Computed values

At the HSE06+D3(BJ) level, AlBiSe (P21/m) (-1.2% uniaxial strain along [010]) shows a theoretical bandgap energy of 0.6 eV.